crystal & symmetry & system & method & atomic volume [A^3/atom] \\
\hline
ordered PbS$_{0.5}$Se$_{0.5}$ & I4$_{1}$/amd & 3 GPa & DFT (r2SCAN) & 27 \\